Computed values

[DFT (r2SCAN)] HfTiN2 (P63/mmc): B_0 = 266 GPa